CoIrP (F-43m)
functional: r2SCAN, for the best-conducting or the mean polarisation
energy of the lowest plasmon for the best-conducting or the mean polarisation: 22.76 eV